PBEsol+D3(BJ) run on monoclinic Ca4SnGeP4 (Cm, #8) (remark: doubtful: it includes the strain energy of another functional's geometry) finished: ΔH_mix relative to Ca2GeP2 (Cmc21) and Ca2SnP2 (Cmc21) = 6.218 meV/atom